Simulation summary

Crystal  Symmetry  Case  Theory  Result  experimental value
Al2 Co3  P4/mmm  +1% (001) biaxial strain  PBEsol+DMFT  largest local d moment surviving at long times in the paramagnet 1.554 μB; largest instantaneous d-shell magnetic moment 1.859 μB  -
Mo2 Nb1 O8  C2/m  -  GGA-PBEsol  calculated density 3.852 g/cm³; average nearest-neighbor distance ⟨d_NN⟩ 1.808 Å; unit cell dimension a 9.370 Å; lattice constant b 5.887 Å; lattice parameter c 6.562 Å; conventional unit cell angle β 100.6 degrees  -
TiVS2  P-3m1  -  PBEsol+DMFT  largest local d moment surviving at long times in the paramagnet 0.738 μB; largest instantaneous d-shell magnetic moment 2.059 μB; QP mass enhancement 1.578  -
Fe1 Ni4 Zn3  P4/mmm  +2% (001) biaxial strain  GGA-PBEsol  E(ε) − E(0) 2.664 meV atom⁻¹; average in-plane stress (σ_xx + σ_yy)/2 (tensile > 0) 2.103 GPa  -
wurtzite cadmium sulfide  P63mc  uniaxial strain ε = +0.5% along [1-100]  PBEsol+D3(BJ)  electron effective mass 0.11 m₀  unstrained CdS (wurtzite, P63mc): electron mass 0.21 m_e (300 K)
perovskite potassium magnesium fluoride  Pm-3m  -  r2SCAN meta-GGA  calculated density 3.193 g/cm³; average nearest-neighbor distance ⟨d_NN⟩ 2.150 Å; unit cell dimension a 3.971 Å; average distance from the Mg site to its 6 nearest neighbors 1.985 Å  density 3.188 g/cm³ (cubic perovskite, 293 K, X-ray density), a = 3.989 Å (cubic perovskite)
Ga1 In7 P5 Sb3  R3m  +1.5% biaxial strain parallel to (0001), zero out-of-plane strain  HSE06 hybrid DFT  E(ε) − E(0) 5.412 meV atom⁻¹; average in-plane stress (σ_xx + σ_yy)/2 (tensile > 0) 1.974 GPa  -
Ge1 W3  Pm-3n  -  N12  volume 15.2 Å³ per atom  -